With r2SCAN, we obtain for the impurity-diffusion jump of one silver atom into a neighboring copper vacancy in Cu (Fm-3m) (jump vector (0, 0.5, 0.5) in fractional coordinates, jump length 2.53 Å) (remark: not checked against measurements) a migration energy Em of 0.58 eV. With ωB97M-V/SMD//B3LYP-D4 with no outer waters, we obtain for the aqueous conversion of [Cu(C3H6NO2)(H2O)4]⁺ (octahedral, doublet, ligand bound by 1 amine N and 1 carboxyl O) to [Cu(C3H6NO2)(H2O)3]⁺ (square pyramidal, doublet, ligand bound by 1 amine N and 1 carboxyl O) (balanced by liquid water; ligand, in any protonation state: L-alaninate) (remark: not checked against measurements) a change in standard Gibbs free energy at 25 °C of 0.9 kJ/mol.